Computed values

| crystal | space group | system | functional | remark | result |
|---|---|---|---|---|---|
| Ba2HgPd9 | #187 | (10-10)-oriented surface | r2SCAN+rVV10 | - | surface energy 1.35 J/m2 |
| P4Ta3V | #194 | (11-20)-oriented surface | r2SCAN | - | work function 4.31 eV |
| Mg2ScTaO6 | R3 | - | HSE06 | - | calculated least direct gap 6.24 eV |
| CuGaS4Sn | #82 | - | HSE06 | - | volume 22.2 Å³/atom |
| Zn3Ga8O3N8HF | Pmn21 | - | HSE06+D3 | - | net magnetic moment 0.00 μB/atom |
| La7Se10 | #2 | - | r2SCAN | - | formation energy -2.26 eV/atom |
| CaMg15O16 | #65 | - | HSE06 | - | net magnetic moment 0.00 μB/atom |
| Bi4Br9Ca12K3Se3 | #223 | (210)-oriented surface | r2SCAN | may be polar | surface energy 0.45 J/m2 |